Task: estimate the r²SCAN with HSE06 band edges result for Nb_Zr in ZrSiO₄ (space group I4₁/amd) (remark: such peaks were too low in GaN; this method missed its lab check on levels).
Answer: vertical emission energy for radiative hole capture by the 0 state 3.21 eV